Simulation summary

At the hybrid DFT (HSE06) level, a neutral P-on-Al antisite (site 5 of 5) in GaAl5P3As3 (Pmm2) (24-atom cell) shows a calculated widest gap in the density of states around E_F of 0.809 eV and a calculated gap between the highest occupied and lowest unoccupied levels of 0.000 eV.
At the DFT-LDA level, a 2D sheet of RhSeI (P21/m) (1 monolayer) shows an electron affinity of 4.34 eV.
According to optPBE-vdW, the (0001) surface plane of VW8Mo4 intermetallic (R-3m) (11.7 Å thick layer) (remark: doubtful: it includes the strain energy of another functional's geometry) has a specific surface energy of 3.33 J/m2.
According to hybrid DFT (HSE06), Na2CdSnTe4 (sodium cadmium tin telluride) (I-4) has a calculated widest gap in the density of states around E_F of 1.956 eV and a calculated gap between the highest occupied and lowest unoccupied levels of 1.956 eV.
According to DFT (r2SCAN), a (10-11) film of Fe3Ga2 (about 8 Å thick, with Cu for the outermost Fe) has a magnetic moment of 1.16 Bohr magnetons per atom.
According to HSE03, a 2D sheet of MgNi3F8 (magnesium nickel fluoride) (R-3m) (2-layer slab) has a largest local magnetic moment (spin contribution) of 1.782 Bohr magnetons.
According to DFT (PBEsol), HfPdSi (hafnium palladium silicide) (P-62m) has a bulk modulus B_0 of 181 GPa.
At the hybrid DFT (HSE06) level, the (001) surface of CrIr2 (Cmcm) (6.4 Å film) shows a calculated band gap E_g of 0.00 eV.
At the MS-B86bl level, bismuth on the niobium site (site 2 of 2) in ordered NbWS2.5Te1.5 (P3m1) (1 out of 6) shows a DOS within ~0.4 eV of E_F of 0.464 states/eV per atom.
According to DFT (PBEsol), VH4O2Cl2 (C2/m) (remark: not the ground state; doubtful) has a cell parameter a of 7.228 Å.
At the r2SCAN+D3(BJ) level, a 2D sheet of ordered GaSe0.75S0.25 (Pmc21) (1 monolayer) (remark: doubtful) shows an ionization potential of 6.18 eV.
At the DFT (PBEsol) level, cadmium on the indium site (site 1 of 2) in Y9In3O2 (yttrium indium oxide) (P-3m1) (1 out of 6) shows a DOS within ~0.4 eV of E_F of 0.756 states/eV per atom.